## CuBa2O2Br (space group R-3m)
PBE+D3(BJ) results
computed band gap: 2.25 eV

## CaMg2Bi2 intermetallic (space group P-3m1)
WC results
computed band gap: 0.50 eV